Compound & System & Functional & Remark & Isotropic ⁷³Ge hyperfine coupling a [MHz] & Axial ⁷³Ge hyperfine coupling b (A∥ = a + 2b) [MHz] \\
\hline
germanium & point defect Hg_{Ge}, at the measured lattice, charge -1, spin 1/2, about Cs symmetry, nucleus: Ge with 4 Ge at 2.44 to 2.46 Å, 6.23 Å from the atom with the most spin, mean of 2 alike & r2SCAN on HSE06 geometries & probably depends on the cell's size; sensitive to the k-mesh; the isotropic part lacks core polarization & -5.71 & -1.86 \\